The (11-1) surface of Li2TlBr5 [Cm] was studied in r²SCAN+rVV10, where its surface energy γ equals 0.10 J m-2.
Experimentally, VO2 (monoclinic) has a band gap of 0.7 eV (semiconducting phase below 67 C). paramontroseite VO2 was studied in HSE06, where its calculated band gap equals 2.38 eV.